La2PdAgAs2O2 (P-4m2) was studied in r2SCAN, where its ⟨V<sub>Bader</sub>⟩(La) equals 19.9 Å3, its ⟨V<sub>Bader</sub>⟩(Pd) equals 19.5 Å3, its ⟨V<sub>Bader</sub>⟩(Ag) equals 18.3 Å3, its ⟨V<sub>Bader</sub>⟩(As) equals 24.1 Å3 and its ⟨V<sub>Bader</sub>⟩(O) equals 13.6 Å3.

monoclinic Ag<sub>3</sub>Ni<sub>3</sub>PdO<sub>8</sub> (C2/m) was studied in r2SCAN+U, where its DOS(E<sub>F</sub>) equals 0.15 per eV per atom.